First-principles data

When a free-standing 3.01 nm thick (100) film of W (Im-3m) (19 atomic layers) is calculated with PBEsol on rescaled r2SCAN geometries (remark: this method missed its lab check on elements' work functions), the work function is 4.20 eV.

We ran RPBE on rescaled r2SCAN geometries on a freestanding 1.82-nm-thick (110)-oriented thin film of nickel monoaluminide (Pm-3m, #221) (9 atomic layers, with 8.6 F atoms/nm² adsorbed in an ordered layer on the top face) (remark: this method missed its lab check on elements' work functions) and found that its work function (mean of the top and bottom faces) is 4.88 eV.

We ran RPBE//r2SCAN+rVV10 on the clean RuAl(110) surface after uptake of 4.0 Br atoms/nm² (1.00 nm² cell) (remark: r2SCAN+rVV10 missed its lab check on level shifts; r2SCAN+rVV10's magnetism here may be an artefact) and found that its work function is 4.63 eV and its change in work function from the unmodified surface is 0.05 eV.

We ran rev-vdW-DF2 on an adlayer of CN on Ni(111) (0.85 nm² cell) (remark: the surface itself rearranges) and found that its work function (5.9 per nm²) is 6.42 eV, its mean Bader charge per adsorbate (5.9 per nm²) is -0.68 e, its work function (7.1 per nm²) is 7.12 eV and its mean Bader charge per adsorbate (7.1 per nm²) is -0.62 e.

When Ru(0001), with a quarter layer of O in hcp hollows (2×2), after adsorbing 15.9 F per nm² (1.01 nm² cell) is calculated with r2SCAN+rVV10 (remark: a rebuilt layer, which a real surface needn't reach; this method missed its lab check on level shifts), the work function is 7.58 eV and the change in work function from the unmodified surface is 2.29 eV.

When a free-standing 0.96 nm diameter [100] nanowire of CoAl (Pm-3m) (18 atoms per repeat, as Al9Co9) is calculated with r2SCAN on rescaled PBEsol geometries (remark: this method missed its lab check on elements' work functions), the work function is 4.30 eV.

When one platinum atom on a free-standing graphene sheet with a single carbon vacancy (where it lands, in a periodic sheet of 71 atoms) is calculated with r2SCAN+rVV10, the work function (on the atom's side) is 3.99 eV.

We ran RPBE on rescaled r2SCAN geometries on a freestanding 3.01-nm-thick (111)-oriented thin film of rhodium aluminide (Pm-3m, #221) (35 atomic layers, both faces Al-terminated) (remark: this method missed its lab check on elements' work functions) and found that its work function is 4.49 eV.

When surface-bound SiH3 on the (111) facet of molybdenum (1.2 nm² cell) is calculated with rev-vdW-DF2 (remark: lies above a mixture of thinner and denser layers in rev-vdW-DF2), the work function (1.7 per nm²) is 4.39 eV, the mean Bader charge per adsorbate (1.7 per nm²) is -0.65 e, the work function (2.5 per nm²) is 4.40 eV, the mean Bader charge per adsorbate (2.5 per nm²) is -0.64 e, the work function (3.3 per nm²) is 4.36 eV and the mean Bader charge per adsorbate (3.3 per nm²) is -0.62 e.

We ran rev-vdW-DF2 on an adlayer of Me-amd on Ni/Si-terminated NiSi(010) (axes b < a < c) (1.73 nm² cell, Me-amd: N,N'-dimethylacetamidinate) and found that its work function (2.3 per nm²) is 2.22 eV, its mean Bader charge per adsorbate (2.3 per nm²) is -0.95 e, its work function (2.9 per nm²) is 2.28 eV, its mean Bader charge per adsorbate (2.9 per nm²) is -1.13 e, its work function (3.5 per nm²) is 1.75 eV and its mean Bader charge per adsorbate (3.5 per nm²) is -0.98 e.

When a layer of adsorbed CN on the Al-terminated γ-TiAl(110) slab (1.37 nm² cell) is calculated with rev-vdW-DF2 (remark: the surface itself rearranges), the work function (4.4 per nm²) is 4.17 eV, the mean Bader charge per adsorbate (4.4 per nm²) is -2.77 e and the work function (8.8 per nm²) is 4.83 eV.

When surface-bound CH2CHCHCH2 on the (111) facet of rhodium (1.01 nm² cell) is calculated with rev-vdW-DF2 (remark: at best metastable in rev-vdW-DF2; a forced packing, past saturation), the work function (5.0 per nm²) is 4.07 eV and the mean Bader charge per adsorbate (5.0 per nm²) is -0.24 e.

We ran rev-vdW-DF2 on surface-bound OH on the (111) facet of iridium (1.03 nm² cell) and found that its work function (1.0 per nm²) is 5.55 eV, its mean Bader charge per adsorbate (1.0 per nm²) is -0.40 e, its work function (15.5 per nm²) is 5.95 eV and its mean Bader charge per adsorbate (15.5 per nm²) is -0.34 e.

When pseudomorphic rhodium on silver (110) (3 monolayers) is calculated with r2SCAN+rVV10, the work function is 4.64 eV, the shortest distance from the first layer to substrate Ag is 2.82 Å, the Bader charge per atom of the first layer is -0.03 e, the magnitude of the top layer's Hirshfeld spin moment per atom is 1.42 μB and the top layer's d-band centre relative to the Fermi level is -1.71 eV.

We ran rev-vdW-DF2 on one Cr atom on free-standing monolayer 1H-TaS2 with two S vacancies, one in each face and as close as they can be (where it lands, in a periodic sheet of 46 atoms) and found that its work function (on the atom's side) is 5.60 eV.

We ran RPBE//r2SCAN+rVV10 on F-adsorbed Cu(110) (θ = 16.7 F/nm², initially adsorbate-free surface) (0.72 nm² cell) (remark: a rebuilt layer, which a real surface needn't reach; r2SCAN+rVV10 missed its lab check on level shifts) and found that its work function is 6.15 eV and its change in work function from the unmodified surface is 1.86 eV.

When a freestanding 1.13-nm-thick (110)-oriented thin film of cobalt disilicide (Fm-3m, #225) (6 atomic layers, with 5 O atoms/nm² adsorbed in an ordered layer on the top face) is calculated with PBEsol on rescaled r2SCAN geometries (remark: this method missed its lab check on elements' work functions), the work function (mean of the top and bottom faces) is 5.20 eV.

We ran r²SCAN on a freestanding 0.91-nm-thick (110)-oriented thin film of tungsten silicide (I4/mmm, #139) (4 atomic layers) (remark: this method missed its lab check on elements' work functions) and found that its work function is 4.32 eV.

We ran r²SCAN on a freestanding [110]-oriented nanowire, 1.04 nm in diameter, of gold (Fm-3m, #225) (14 atoms per repeat) (remark: this method missed its lab check on elements' work functions) and found that its work function is 5.06 eV.

We ran r²SCAN on a freestanding 3.06-nm-thick (111)-oriented thin film of titanium(III) nitride (Fm-3m, #225) (25 atomic layers, both faces Ti-terminated) (remark: this method missed its lab check on elements' work functions; magnetic here, unlike the bulk, perhaps spuriously) and found that its work function is 4.49 eV.

We ran r²SCAN on a freestanding 0.32-nm-thick (11-20)-oriented thin film of dipalladium silicide (P-62m, #189) (5 atomic layers, unlike faces with the top one Pd-terminated and cut 0.44 Å above the next Pd layer) (remark: this method missed its lab check on elements' work functions) and found that its work function (mean of the top and bottom faces) is 4.70 eV.

We ran r2SCAN+rVV10 on an inhibitor layer of aniline (bound by aniline → aniline*) on clean Pt(111) (1.67 nm² cell, 0.6 molecules per nm²) and found that its work function is 4.74 eV.

When Br-adsorbed Ag(100) (θ = 9.0 Br/nm², initially adsorbate-free surface) (1.33 nm² cell) is calculated with RPBE//r2SCAN+rVV10 (remark: a rebuilt layer, which a real surface needn't reach; r2SCAN+rVV10 missed its lab check on level shifts), the work function is 5.81 eV and the change in work function from the unmodified surface is 1.76 eV.

When an adlayer of atomic Br on Si-terminated HfSi(210) (axes b < c < a) (1.07 nm² cell) is calculated with rev-vdW-DF2, the work function (7.5 per nm²) is 5.53 eV, the mean Bader charge per adsorbate (7.5 per nm²) is -0.53 e, the work function (8.4 per nm²) is 5.63 eV, the mean Bader charge per adsorbate (8.4 per nm²) is -0.52 e, the work function (9.4 per nm²) is 5.44 eV and the mean Bader charge per adsorbate (9.4 per nm²) is -0.52 e.